Computed values

At the DFT (r2SCAN) level, CsAuTeSe₂ (C2/c) shows a formation energy from the elements of -0.58 eV per atom.
According to DFT-PBEsol, the (110) surface of CoAsO4 (Imma) (6.0 Å film) has a VBM depth below vacuum of 5.97 eV.
At the DFT (LDA) level, a Sb_Zn center in MgCd₂ZnTe₄ (Pm) (substituted fraction x = 1/4) (remark: doubtful) shows a total spin moment m_s of the cell of 0.086 μB and a maximum spin magnetic moment on a single atom of 0.034 μB.
At the LDA+U level, CdCo₂F₆ (P3̄1m) shows an electron band mass of 0.47 m_0.